Computed values

Compound & Symmetry & System & Theory & Result \\
\hline
germanium(IV) selenide (GeSe2) & R-3m, rhombohedral & temperature: 300 & HSE06+D3 & share of the heat-carrying phonons' scattering that is by four-phonon collisions at 300 K by the Boltzmann equation in HSE06 4.5 %; free path beyond which half of the heat is carried at 300 K by the Boltzmann equation in HSE06 15.8 nm \\
Sn5Se7 & C2/m, monoclinic & - & HSE06+D3 & share of the heat-carrying phonons' scattering that is by four-phonon collisions at 300 K by the Boltzmann equation in HSE06 7.4 %; free path beyond which half of the heat is carried at 300 K by the Boltzmann equation in HSE06 5.9 nm; rise in the lattice thermal conductivity in HSE06 at 300 K with one isotope of each element 0.6 % \\
rutile manganous fluoride & - & temperature: 300 & HSE06 hybrid DFT & share of the heat-carrying phonons' scattering that is by four-phonon collisions at 300 K by the Boltzmann equation in HSE06 12.8 %; free path beyond which half of the heat is carried at 300 K by the Boltzmann equation in HSE06 12.7 nm \\
V2O3(OH)2 & C2/m, monoclinic & temperature: 300 & HSE06+D3 & share of the heat-carrying phonons' scattering that is by four-phonon collisions at 300 K by the Boltzmann equation in HSE06 22.5 %; free path beyond which half of the heat is carried at 300 K by the Boltzmann equation in HSE06 49.3 nm \\
iron(II) orthogermanate (Fe2GeO4) & Fd-3m, cubic & temperature: 300 & HSE06 hybrid DFT & share of the heat-carrying phonons' scattering that is by four-phonon collisions at 300 K by the Boltzmann equation in HSE06 3.4 %; free path beyond which half of the heat is carried at 300 K by the Boltzmann equation in HSE06 40.4 nm \\
Mg4VO5 & C2/m, monoclinic & temperature: 300 & HSE06 hybrid DFT & share of the heat-carrying phonons' scattering that is by four-phonon collisions at 300 K by the Boltzmann equation in HSE06 6.3 %; free path beyond which half of the heat is carried at 300 K by the Boltzmann equation in HSE06 47.0 nm \\
Ca2Al4Si5O18 & Cccm, orthorhombic & temperature: 300 & HSE06 hybrid DFT & share of the heat-carrying phonons' scattering that is by four-phonon collisions at 300 K by the Boltzmann equation in HSE06 10.1 %; free path beyond which half of the heat is carried at 300 K by the Boltzmann equation in HSE06 81.5 nm \\
SrFe2OS2 & Pmmn, orthorhombic & temperature: 300 & HSE06 hybrid DFT & share of the heat-carrying phonons' scattering that is by four-phonon collisions at 300 K by the Boltzmann equation in HSE06 12.3 %; free path beyond which half of the heat is carried at 300 K by the Boltzmann equation in HSE06 23.5 nm \\
Hf2AgN & P6_3/mmc, hexagonal & temperature: 300 & HSE06 hybrid DFT & share of the heat-carrying phonons' scattering that is by four-phonon collisions at 300 K by the Boltzmann equation in HSE06 11.2 %; free path beyond which half of the heat is carried at 300 K by the Boltzmann equation in HSE06 22.3 nm \\
wolframite-type manganese tungsten oxide & - & temperature: 300 & HSE06 hybrid DFT & share of the heat-carrying phonons' scattering that is by four-phonon collisions at 300 K by the Boltzmann equation in HSE06 6.1 %; free path beyond which half of the heat is carried at 300 K by the Boltzmann equation in HSE06 13.1 nm \\
Y2GaSe & Cmcm, orthorhombic & temperature: 300, grain: 1 & HSE06 hybrid DFT & share of the heat-carrying phonons' scattering that is by four-phonon collisions at 300 K by the Boltzmann equation in HSE06 15.6 %; free path beyond which half of the heat is carried at 300 K by the Boltzmann equation in HSE06 29.3 nm \\
spinel cobalt gallate & - & temperature: 300 & HSE06 hybrid DFT & share of the heat-carrying phonons' scattering that is by four-phonon collisions at 300 K by the Boltzmann equation in HSE06 3.5 %; free path beyond which half of the heat is carried at 300 K by the Boltzmann equation in HSE06 172.4 nm \\
Bi6NpO12 & R-3, rhombohedral & temperature: 300 & HSE06+D3 & share of the heat-carrying phonons' scattering that is by four-phonon collisions at 300 K by the Boltzmann equation in HSE06 11.0 %; free path beyond which half of the heat is carried at 300 K by the Boltzmann equation in HSE06 25.7 nm \\
alpha-NaMnO2 & C2/m & temperature: 300 & HSE06 hybrid DFT & share of the heat-carrying phonons' scattering that is by four-phonon collisions at 300 K by the Boltzmann equation in HSE06 18.3 %; free path beyond which half of the heat is carried at 300 K by the Boltzmann equation in HSE06 13.7 nm \\
ScVO3 & Ibca, orthorhombic & temperature: 300, grain: 50 & HSE06 hybrid DFT & share of the heat-carrying phonons' scattering that is by four-phonon collisions at 300 K by the Boltzmann equation in HSE06 2.2 %; free path beyond which half of the heat is carried at 300 K by the Boltzmann equation in HSE06 69.0 nm; share of the lattice thermal conductivity in HSE06 at 300 K that is left in grains of 50 nm 47.5 % \\
tetragonal spinel cobalt manganite & - & temperature: 300 & HSE06 hybrid DFT & share of the heat-carrying phonons' scattering that is by four-phonon collisions at 300 K by the Boltzmann equation in HSE06 5.8 %; free path beyond which half of the heat is carried at 300 K by the Boltzmann equation in HSE06 110.4 nm \\
rhodochrosite (manganous carbonate) & - & temperature: 300 & HSE06 hybrid DFT & share of the heat-carrying phonons' scattering that is by four-phonon collisions at 300 K by the Boltzmann equation in HSE06 10.9 %; free path beyond which half of the heat is carried at 300 K by the Boltzmann equation in HSE06 11.7 nm \\
PbNiF6 & R-3, rhombohedral & temperature: 300 & HSE06 hybrid DFT & share of the heat-carrying phonons' scattering that is by four-phonon collisions at 300 K by the Boltzmann equation in HSE06 13.9 %; free path beyond which half of the heat is carried at 300 K by the Boltzmann equation in HSE06 19.0 nm \\
sodalite-type C4A3 & - & - & HSE06 hybrid DFT & share of the heat-carrying phonons' scattering that is by four-phonon collisions at 300 K by the Boltzmann equation in HSE06 7.4 % \\
CuNiMnO4 & P4322 & temperature: 300, grain: 20 & HSE06 hybrid DFT & share of the heat-carrying phonons' scattering that is by four-phonon collisions at 300 K by the Boltzmann equation in HSE06 2.9 %; free path beyond which half of the heat is carried at 300 K by the Boltzmann equation in HSE06 15.5 nm \\
SrCrReO6 & P312 & temperature: 300 & HSE06 hybrid DFT & share of the heat-carrying phonons' scattering that is by four-phonon collisions at 300 K by the Boltzmann equation in HSE06 7.0 %; free path beyond which half of the heat is carried at 300 K by the Boltzmann equation in HSE06 21.8 nm \\
MnVO4 & Imma, orthorhombic & temperature: 300 & HSE06 hybrid DFT & share of the heat-carrying phonons' scattering that is by four-phonon collisions at 300 K by the Boltzmann equation in HSE06 21.0 %; free path beyond which half of the heat is carried at 300 K by the Boltzmann equation in HSE06 17.4 nm \\
Cu2Mg(PO4)2 & P-1, triclinic & temperature: 300 & HSE06 hybrid DFT & share of the heat-carrying phonons' scattering that is by four-phonon collisions at 300 K by the Boltzmann equation in HSE06 16.0 %; free path beyond which half of the heat is carried at 300 K by the Boltzmann equation in HSE06 31.8 nm \\
Sn2Te3 & R-3m & - & HSE06+D3 & share of the heat-carrying phonons' scattering that is by four-phonon collisions at 300 K by the Boltzmann equation in HSE06 7.8 %; free path beyond which half of the heat is carried at 300 K by the Boltzmann equation in HSE06 13.3 nm \\